Computed values

1. Sc2Ni4Pt4ZnAu (Pmm2): DFT-HSE06 calculated band gap 0.00 eV
2. YScTa2N4O2 (Cm): DFT-HSE06 calculated band gap 1.73 eV
3. Ti4NiPt3Ge4 (P-43m): evGW0@r²SCAN calculated band gap 1.09 eV
4. MnFe2Ni3 (P4/mmm): DFT-HSE06 calculated band gap 0.00 eV
5. SnGe3Se3Te (Amm2): DFT-PBEsol calculated band gap 0.35 eV
6. molybdenum (Im-3m): DFT-HSE06 calculated band gap 0.00 eV; vs observed: band gap 0 eV (a metal, no gap)
7. HfNb3C2N2 (Cm), (010) surface, 7.7 Å slab: HISS calculated band gap 0.00 eV
8. Mg2CuAs2O8 (P-1): r²SCAN+D3(BJ)-ATM calculated band gap 1.79 eV
9. RbKAuAs (Ama2), (110) surface, 4.9 Å slab: DFT-HSE06 calculated band gap 0.60 eV
10. Fe4CoGa2 (R-3m), (0001) surface, 17.4 Å slab: DFT-HSE06 calculated band gap 0.00 eV
11. CsTl3Cd2Ti2O8 (P-4): DFT-HSE06 calculated band gap 3.50 eV
12. In4AlP3Sb2 (I-4m2): DFT-HSE06 calculated band gap 0.91 eV